SmGaSb₂ [C222₁]
functional: r2SCAN
remark: 4f moments left out
magnetic moment: 0.00 μB/atom

L10 MgIn
functional: PBEsol
magnetic moment: 0.00 μB/atom

rhombohedral tetraaluminium tricarbide [R3̄m]
functional: r2SCAN
magnetic moment: 0.00 μB/atom

BaHfSe₃ [P6₃/mmc]
functional: r²SCAN+rVV10
magnetic moment: 0.00 μB/atom

Ti₂Ta₂O₉ [P2/m]
functional: r2SCAN
magnetic moment: 0.00 μB/atom

GaAlO₃ [Cc]
functional: r2SCAN
magnetic moment: 0.00 μB/atom

CdGaAsS [I2₁2₁2₁]
functional: r²SCAN+rVV10
magnetic moment: 0.00 μB/atom

cadmium monosulfide [P4/nmm]
functional: r²SCAN+rVV10
magnetic moment: 0.00 μB/atom